Computed values

In2GaSb2Bi (Imm2)
functional: MACE-MPA-0 (machine-learned potential)
mean atomic volume: 34.9 Å³ per atom

ZnSiN2 (R3m), -2.4% biaxial strain in the (0001) plane
functional: LDA
mean atomic volume: 9.9 Å³ per atom

Co2PdNi2 (R-3m), +2% biaxial strain in the (0001) plane
functional: PBEsol
lattice constant a: 2.588 Å
c-axis length: 30.28 Å
density ρ: 9.688 g/cc
mean NN distance: 2.456 Å
shortest Pd–neighbor distance in the first coordination shell: 2.588 Å
longest Pd–neighbour distance in the first coordination sphere: 2.619 Å

SnGeSi2O8 (Cmm2), +3.6% uniaxial strain along [100]
functional: LDA (VWN)
theoretical VBM–CBM gap: 2.18 eV

SrRuN2 (P4/nmm)
functional: r2SCAN
theoretical VBM–CBM gap: 0.00 eV

MgGeO3 (C2/m), +0.75% uniaxial strain along [100]
functional: PBE
longest Ge–neighbour distance in the first coordination sphere: 1.841 Å
avg. transverse strain ε_T: -0.145 %

Ca2BiTaO6 (P4/mmm), on the lattice of Sr2BiTaO6
functional: r2SCAN
remark: doubtful
density of states N(E) averaged over approximately E_F ± 0.2 eV: 0.104 states/eV per atom

TiPdSi2 (Pmc2_1), -2% biaxial strain in the (010) plane
functional: PBE
mean atomic volume: 14.7 Å³ per atom

ordered Sn0.75Si0.25O2 (C2), on the lattice of SiGe3O8
functional: LDA
harmonic mean of the directional hole effective masses: 2.180 m₀

Nb3TiO8 (P-43m)
functional: MACE-MPA-0 (machine-learned potential)
C11: 319.8 GPa
C12: 185.9 GPa
C44: -81.33 GPa

LuNiO3 (Pnma)
functional: PBE+U
E_form: -2.55 eV atom⁻¹

SbInSe2Te (R3m)
functional: PBE+D3(BJ)
mean atomic volume: 27.5 Å³ per atom